Calculated properties

With r²SCAN, we obtain for the Cu3Ag4F10(0 0 1) surface (I4/mmm, #139) (terminated by F over Ag) a tensile surface stress averaged over directions of 0.4 N/m. Calculations on the In2Mg4N(1 0 3) surface (I41/amd, #141) (terminated by Mg (out of Mg2In) over MgIn (out of Mg2In) and Mg2InN) with r²SCAN yield a tensile surface stress averaged over directions of 0.8 N/m. With r²SCAN, we obtain for the Al13Mn2(0 1 1) surface (P-1, #2) (terminated by Al over 2 Al) a tensile surface stress averaged over directions of -0.4 N/m. Calculations on the RhSrGeN(1 0 1) surface (P4/nmm, #129) (terminated by Sr over Rh) with r²SCAN yield a tensile surface stress averaged over directions of 1.0 N/m. With r²SCAN, we obtain for the Ti6ON2(0001) surface (P-31m, #162) (terminated by 3 Ti over ON2) a tensile surface stress averaged over directions of 0.5 N/m. With r²SCAN, we obtain for the GaCo4Y4(0 0 1) surface (C2/m, #12) (terminated by a half-occupied layer of Ga over Co) a tensile surface stress averaged over directions of 1.3 N/m. With r²SCAN, we obtain for the GaCu2Ca2(0 1 1) surface (Immm, #71) (terminated by Ca over Cu) a tensile surface stress averaged over directions of 0.5 N/m. With r2SCAN+rVV10, we obtain for the Ba2OTe(0 0 1) surface (P4/nmm, #129) (terminated by Ba over Te) a tensile surface stress averaged over directions of 0.3 N/m. Calculations on the (100) surface of Y6Mg5Zn (Cmmm) (ending in Y6Mg5Zn over Y6Mg5Zn) with r²SCAN yield a tensile surface stress averaged over directions of 0.4 N/m. With r²SCAN, we obtain for the (10-10) surface of CaRh3B2 (P6/mmm) (ending in half a plane of CaRh over B) a tensile surface stress averaged over directions of 2.2 N/m. Calculations on the SrBaSi(0 0 1) surface (Pnma, #62) (terminated by Ba over Si) with r²SCAN yield a tensile surface stress averaged over directions of 0.4 N/m. With r²SCAN, we obtain for the (100) surface of La2Co2Ga2C (C2/m) (ending in half a plane of C over La) a tensile surface stress averaged over directions of 0.3 N/m. With r²SCAN, we obtain for the (2 0 -1) face of Li2CuO2 (dilithium cuprate) (C2/m, #12) (terminated by Li over O) a tensile surface stress averaged over directions of 0.6 N/m. Calculations on the (0001) surface of Co2Ir3 (R-3m) (ending in Ir over Co, Ir and Co) with r²SCAN yield a tensile surface stress averaged over directions of 4.3 N/m. Calculations on the GaTlI4(1 0 0) surface (P21/c, #14) (terminated by 2 I over Tl) with r2SCAN+rVV10 yield a tensile surface stress averaged over directions of 0.2 N/m. Calculations on the (100) surface of ThPS (P4/nmm) (ending in half a plane of ThPS over ThPS) with r²SCAN yield a tensile surface stress averaged over directions of 0.9 N/m.